Simulation summary

At the r²SCAN level, F trapped at a vacancy in Ti (space group P63/mmc) (vacancies in equilibrium, under 1 bar each of HF and H2, if no compound forms) (remark: not checked against measurements) shows a log10 of the solubility in F atoms per host atom (100 °C) of -10.5, a log10 of the solubility in F atoms per host atom (400 °C) of -7.5 and a log10 of the solubility in F atoms per host atom (800 °C) of -6.0.
According to r²SCAN+rVV10 on rescaled r²SCAN geometries, F trapped at a vacancy in W (space group Pm-3n) (the lowest of the inequivalent W sites, vacancies in equilibrium, under 1 bar each of HF and H2, if no compound forms) (remark: not checked against measurements) has a log10 of the solubility in F atoms per host atom (100 °C) of -74.3, a log10 of the solubility in F atoms per host atom (400 °C) of -42.9 and a log10 of the solubility in F atoms per host atom (800 °C) of -28.2.
At the RPBE on rescaled r²SCAN geometries level, an interstitial fluorine atom in Rh (space group Fm-3m) (in equilibrium with HF and H2 at 1 bar each, compound phases excluded) (remark: not checked against measurements) shows a log10 of the solubility in F atoms per host atom (100 °C) of -78.6, a log10 of the solubility in F atoms per host atom (400 °C) of -45.6 and a log10 of the solubility in F atoms per host atom (800 °C) of -30.3.
According to r²SCAN+rVV10 on rescaled r²SCAN geometries, an interstitial fluorine atom in Al (space group Fm-3m) (at 1 bar F2, assuming no compound formation) (remark: not checked against measurements; beyond the dilute limit, so only a formal value) has a log10 of the solubility in F atoms per host atom (100 °C) of 26.3, a log10 of the solubility in F atoms per host atom (400 °C) of 13.0 and a log10 of the solubility in F atoms per host atom (800 °C) of 6.9.
According to PBEsol on rescaled RPBE geometries, an interstitial fluorine atom in Co (space group Fm-3m) (ferromagnetic, p(F2) = 1 bar, assuming no compound formation) (remark: not checked against measurements) has a log10 of the solubility in F atoms per host atom (100 °C) of -24.9, a log10 of the solubility in F atoms per host atom (400 °C) of -15.6 and a log10 of the solubility in F atoms per host atom (800 °C) of -11.2.